Computed values

Ru(0001)-(2×2) with 0.25 ML of O in hcp sites, surface Ru atom (bonded to O and 9 Ru, and to Ru of the adsorbate; 1.2 Å below the adsorbate-free surface's top heavy atom; one of 2 alike) beside reacted (benzene)(1,3-cyclohexadiene)ruthenium (split into C6H8Ru (on O and Ru) and C6H6 (with no bond to the surface)), coverage 0.99 × 10¹⁴ cm⁻² by RPBE ΔSCF on r²SCAN+rVV10 geometries (remark: its lab check passed, but had no case like this; other products may be lower) => core-level Ru 3d5/2 binding energy (from the Fermi level, calibrated to one measured line) 280.11 eV, core-level Ru 3d5/2 binding-energy shift (relative to the substrate's own line) 0.12 eV